Computed values

When CaZn2P2 (space group No. 164) is calculated with DFT-PBEsol, the density is 4.167 g/cm³, the mean distance to the nearest neighbour is 2.507 Å, the lattice constant a is 3.988 Å, the lattice constant c is 6.734 Å and the mean distance from the Ca site to its 6 nearest neighbours is 2.899 Å. In the lab, it shows a = 4.038, c = 6.836 Å (CaAl2Si2 type, X-ray diffraction). When HfCuNi (space group No. 107) is calculated with DFT-r2SCAN, the density is 11.59 g/cm³, the mean distance to the nearest neighbour is 2.635 Å, the lattice constant a is 3.260 Å, the lattice constant c is 8.106 Å and the mean distance from the Cu site to its 10 nearest neighbours is 2.682 Å. When TiVBr6 (space group No. 162) is calculated with r2SCAN+D3(BJ), the density is 4.238 g/cm³, the mean distance to the nearest neighbour is 2.530 Å, the lattice constant a is 6.528 Å, the lattice constant c is 6.140 Å and the mean distance from the Ti site to its 6 nearest neighbours is 2.525 Å. When InAlAsBi (space group No. 17) is calculated with DFT-r2SCAN, the density is 5.877 g/cm³, the mean distance to the nearest neighbour is 2.617 Å, the lattice constant a is 6.221 Å, the lattice constant b is 6.247 Å, the lattice constant c is 6.190 Å and the mean distance from the Bi site to its 4 nearest neighbours is 2.788 Å. We ran DFT-r2SCAN on BaPtSeO6 (space group No. 149) and found that its density is 6.475 g/cm³, its mean distance to the nearest neighbour is 1.937 Å, its lattice constant a is 5.087 Å, its lattice constant c is 5.806 Å and its mean distance from the Se site to its 6 nearest neighbours is 1.824 Å. We ran DFT-r2SCAN on ordered BaHf0.75Zr0.25O3 (space group No. 123) and found that its density is 7.752 g/cm³, its mean distance to the nearest neighbour is 2.263 Å, its lattice constant a is 4.184 Å, its lattice constant c is 16.74 Å and its mean distance from the Zr site to its 6 nearest neighbours is 2.098 Å. When HfSiO4 (space group No. 216) is calculated with DFT-HSE06, the density is 3.289 g/cm³, the mean distance to the nearest neighbour is 1.669 Å, the lattice constant a is 8.175 Å and the mean distance from the Hf site to its 4 nearest neighbours is 1.922 Å. Experiment gives HfSiO4 (phase not stated) a density of 6.97 g/cm³. When Pb2Sc2STe4 (space group No. 160) is calculated with r2SCAN+rVV10, the density is 6.246 g/cm³, the mean distance to the nearest neighbour is 2.872 Å, the lattice constant a is 4.176 Å, the lattice constant c is 55.29 Å and the mean distance from the Sc site to its 6 nearest neighbours is 2.951 Å.